First-principles data

Task: estimate the DFT (r2SCAN) result for ScPd8Cu2 in C2/m.
Answer: reflectance (450 nm) 58 %, reflectance (550 nm) 62 %, reflectance (633 nm) 64 % and reflectance (650 nm) 64 %

Task: estimate the DFT (r2SCAN) result for Sc6Pd5Si in Cmmm.
Answer: reflectance (450 nm) 26 %, reflectance (550 nm) 38 %, reflectance (633 nm) 53 % and reflectance (650 nm) 56 %